When ZrNbWN5 (zirconium niobium tungsten nitride) (space group Pnma, no. 62) is calculated with r²SCAN, the ΔEf is -1.07 eV atom⁻¹.
When lanthanum orthoniobate (LaNbO4) (space group P21/c, no. 14) is calculated with r2SCANh, the magnetization M is 0.00 μB per atom.
When Y2MoO5(O2) (space group P21) is calculated with r2SCAN+rVV10, the average volume per atom is 11.9 Å3/atom.
We ran r²SCAN on LaRuH6 (lanthanum ruthenium hydride) (space group P2/c, no. 13) and found that its magnetization M is 0.00 μB per atom.
We ran PBEsol+DMFT at 600 K on RuOs2O6 (ruthenium osmium oxide) (space group Pnnm, no. 58) and found that its proportion of states on the magnetic ions at the poorer edge of the DMFT band gap, defined as 0 if the gap is absent or set by a broad band is 0.00 %.
We ran r²SCAN on the Li-Mn-Sn compound LiMn2Sn (space group I4/mmm, no. 139) and found that its density ρ is 5.76 g cm⁻³, its atomization energy per atom is 2.93 eV atom⁻¹ and its density of states at the Fermi energy is 0.71 per eV per atom.
When BiRuO4 (bismuth ruthenium oxide) (space group C2/c, no. 15) is calculated with HSE06, the average volume per atom is 12.5 Å3/atom.
When KNa3Cr4Te8 (potassium sodium chromium telluride) (space group R-3m, no. 166) is calculated with r2SCAN+rVV10, the density ρ is 5.27 g cm⁻³, the energy above the lowest-energy combination of other phases is 47 meV per atom and the atomization energy per atom is 3.18 eV atom⁻¹.
We ran r²SCAN on In2WN4 (space group Pnma) and found that its magnetization M is 0.00 μB per atom.
We ran r2SCAN+U on Ni2FeF7 (nickel iron fluoride) (space group P21212, no. 18) and found that its maximum local moment m_max is 4.07 μB, its magnetic polarization J is 0.00 T and its E(lowest non-FM order) − E(FM) is -50 meV per magnetic atom.
When Be12Sb4O21 (space group Imm2, no. 44) is calculated with r²SCAN, the ΔEf is -2.43 eV atom⁻¹.
We ran r²SCAN on ordered Rb1.5K1.5P (space group P3m1, no. 156) and found that its ΔEf is -0.32 eV atom⁻¹.
We ran r²SCAN on Ga2ZrO5 (gallium zirconium oxide) (space group C2/c, no. 15) and found that its average volume per atom is 12.5 Å3/atom.
We ran HSEsol on Ba3In2P4 (space group C2/c) and found that its calculated minimum direct band gap is 1.76 eV, its bandgap calculated with spin–orbit coupling (SOC) is 1.76 eV, its density ρ is 4.82 g cm⁻³ and its energy above the lowest-energy combination of other phases is -21 meV per atom.
When NbOF (space group P-1, no. 2) is calculated with r²SCAN, the ΔEf is -2.71 eV atom⁻¹.
We ran r²SCAN on RuAl2Si (ruthenium aluminum silicide) (space group Cmcm, no. 63) and found that its calculated bandgap is 0.00 eV.
We ran r2SCAN+rVV10 on WSb2Se5 (space group P63/mmc, no. 194) and found that its average volume per atom is 24.3 Å3/atom.
We ran r2SCAN+U on Ir3Ru2Ti3Si2O20 (space group Cmmm, no. 65) and found that its bulk modulus B0 is 272 GPa.
When Fe2LiSbO6 (space group Cmc21, no. 36) is calculated with r2SCAN+U, the magnetization M is 0.00 μB per atom.
We ran r2SCAN+U on orthorhombic gallium iron oxide and found that its modulus of rigidity (G) is 77 GPa and its Young's modulus is 203 GPa.
When GaSi2 (gallium silicide) (space group P-3m1, no. 164) is calculated with r²SCAN, the average volume per atom is 20.7 Å3/atom.
When Tb2SI2 (space group R-3m) is calculated with rev-vdW-DF2 (remark: 4f moments left out), the magnetization M is 0.00 μB per atom.
When PdSi3 (palladium silicide) (space group P31m, no. 157) (spin-restricted) is calculated with r²SCAN, the ΔEf is -0.16 eV atom⁻¹.
When Ca2Ru2O7 (calcium ruthenium oxide) (space group Ima2, no. 46) is calculated with r²SCAN, the maximum local moment m_max is 1.49 μB, the magnetic polarization J is 0.00 T and the E(lowest non-FM order) − E(FM) is -124.8 meV per magnetic atom.
We ran r²SCAN on Co8Ga (space group I4/mmm) and found that its density ρ is 8.99 g cm⁻³, its energy above the lowest-energy combination of other phases is 23 meV per atom, its atomization energy per atom is 4.54 eV atom⁻¹ and its density of states at the Fermi energy is 0.59 per eV per atom.
When MnFe2B (manganese iron boride) (space group Pnma, no. 62) is calculated with PBEsol, the ΔEf is -0.23 eV atom⁻¹.
When VWC2 (space group P63/mmc) is calculated with r²SCAN, the average volume per atom is 9.7 Å3/atom.
When ordered Zr0.5Ti0.5O2 (space group P2/c, no. 13) is calculated with the RPA on formation and cohesion (on r2SCAN's orbitals), the E_coh (RPA) is 6.84 eV atom⁻¹.
We ran r2SCAN+rVV10 on PdGa2Se4 (palladium gallium selenide) (space group I4/m, no. 87) and found that its average volume per atom is 23.4 Å3/atom.
When Ta3Fe2Si (space group Pm) is calculated with r²SCAN, the magnetization M is 0.01 μB per atom.
When Mn3GaB (manganese gallium boride) (space group Pm-3m, no. 221) is calculated with r²SCAN, the bulk modulus B0 is 103 GPa.
We ran r2SCAN+rVV10 on Cu5TeS4 (space group I-4m2) and found that its ΔEf is -0.23 eV atom⁻¹.